DFT results

H$_6$CdI$_2$C$_2$N$_2$O$_2$ [P$\bar{1}$, #2], phosphorus dopant on a carbon site, 1 in every 4 substituted by rev-vdW-DF2 => net spin moment of the cell 1 μB, largest spin moment on one atom 0.218 μB
Ruddlesden–Popper Sr$_4$Ti$_3$O$_{10}$, bromine dopant on an oxygen site (site 1 of 4), x_Br = 10% by r2SCAN => net spin moment of the cell 1 μB, largest spin moment on one atom 0.695 μB
Sr$_3$Sn$_2$O$_7$ [Cmcm, #63], silver dopant on a tin site, 1 in every 8 substituted by LDA => net spin moment of the cell 0.974 μB, largest spin moment on one atom 0.303 μB
cubic zinc telluride, hafnium dopant on a zinc site, x_Hf = 25% by BEEF-vdW (remark: doubtful: the moment doesn't fit the electron count, so bands are partly filled on this k-mesh) => net spin moment of the cell 1.519 μB, largest spin moment on one atom 0.661 μB
post-perovskite magnesium metagermanate [Cmcm, #63], carbon dopant on an oxygen site (4-fold site), 1 in every 30 substituted by rSCAN => net spin moment of the cell 2 μB, largest spin moment on one atom 0.838 μB
CsCaP [P4/nmm, #129], neutral vacant phosphorus site, 48-atom supercell by r2SCAN (remark: doubtful: the moment doesn't fit the electron count, so bands are partly filled on this k-mesh) => net spin moment of the cell 0.750 μB, largest spin moment on one atom 0.046 μB
wurtzite gallium(III) phosphide, calcium dopant on a gallium site, 1 in every 18 substituted by r2SCAN (remark: doubtful) => net spin moment of the cell 0.500 μB, largest spin moment on one atom 0.058 μB
CsCuBr$_3$ (cesium copper tribromide) [I4/mmm, #139], neutral vacant bromine site (site 1 of 2), 30-atom supercell by r2SCAN+D4 (remark: doubtful) => net spin moment of the cell 1.02 μB
ScIn$_2$Ga$_3$N$_6$ [P3m1, #156], lead dopant on a gallium site (site 2 of 3), x_Pb = 16.7% by LDA (remark: doubtful) => net spin moment of the cell 0.466 μB, largest spin moment on one atom 0.121 μB
tetragonal InTe [I4/mcm], P substituting for Te, 1 in 16 by TM (remark: doubtful) => net spin moment of the cell 0.253 μB, largest spin moment on one atom 0.027 μB
La$_2$Y$_3$LuO$_9$ [P3m1, #156], neutral lithium interstitial, 45-atom supercell by r2SCAN+D3(BJ)-ATM (remark: doubtful: the run may have ended in a false, metastable or unconverged electronic or spin state) => net spin moment of the cell 0.000 μB, largest spin moment on one atom 0.000 μB
RbKPdBr$_4$ [Pmmm, #47], neutral vacant palladium site, 28-atom supercell by AM05 => net spin moment of the cell 1.999 μB, largest spin moment on one atom 0.338 μB
KAgRuCl$_6$ [P312, #149], neutral silver self-interstitial, 27-atom supercell by r2SCAN+rVV10 => net spin moment of the cell 5 μB, largest spin moment on one atom 1.101 μB
Cu3Au-type Pd$_3$Sn, manganese dopant on a palladium site, 1 in every 24 substituted by mBEEF (remark: doubtful: the moment doesn't fit the electron count, so bands are partly filled on this k-mesh) => net spin moment of the cell 4.111 μB, largest spin moment on one atom 4.185 μB
ZrSe2Br2 [C2/m], Nb substituting for Zr, 1 in 10 by LDA => net spin moment of the cell 1.002 μB, largest spin moment on one atom 0.486 μB
NbVO$_5$ [Pnma, #62], magnesium dopant on a vanadium site, 1 in every 4 substituted by r2SCAN+rVV10 => net spin moment of the cell 3 μB, largest spin moment on one atom 0.954 μB
Na$_2$MoF$_6$ [P$\bar{3}$1m, #162], neutral fluorine self-interstitial, 27-atom supercell by r2SCAN => net spin moment of the cell 5 μB, largest spin moment on one atom 1.217 μB
TlSbO$_3$ [R$\bar{3}$, #148], fluorine dopant on an oxygen site, 1 in every 18 substituted by PBEsol => net spin moment of the cell 1 μB, largest spin moment on one atom 0.145 μB
SnGe$_{11}$Si$_2$ [Cm, #8], neutral vacant germanium site (site 9 of 11), 42-atom supercell by r2SCAN (remark: doubtful) => net spin moment of the cell 0.209 μB, largest spin moment on one atom 0.034 μB
WO3 [P-421m], Ir substituting for W, 1 in 8 by r2SCAN => net spin moment of the cell 3 μB
vysotskite (palladium(II) sulfide), sodium dopant on a palladium site (site 1 of 3), x_Na = 12.5% by r2SCAN => net spin moment of the cell 0.903 μB, largest spin moment on one atom 0.213 μB
KNaEuNbO$_5$ [P4/nmm, #129], ruthenium dopant on a niobium site, 1 in every 4 substituted by r2SCAN => net spin moment of the cell 25 μB, largest spin moment on one atom 6.236 μB
Al$_2$NP [P3m1, #156], oxygen dopant on a phosphorus site (site 2 of 2), 1 in every 8 substituted by HSE06 (remark: doubtful) => net spin moment of the cell 0.000 μB, largest spin moment on one atom 0.000 μB
Al$_4$N$_3$P [Cmc2$_1$, #36], neutral vacant nitrogen site (site 2 of 2), 48-atom supercell by r2SCAN+D4 => net spin moment of the cell 1 μB, largest spin moment on one atom 0.054 μB